cristobalite-type BPO4 (I-4), +1% biaxial strain in the (001) plane by optB86b-vdW -> calculated lowest direct band-gap energy E<sub>dir</sub> 7.637 eV